Simulation summary

Crystal, Symmetry, System, Theory, Surface energy [J/m²]
Y2Ni2Cu, Immm, "(001) slab, NM calculation", DFT-PBEsol, 1.4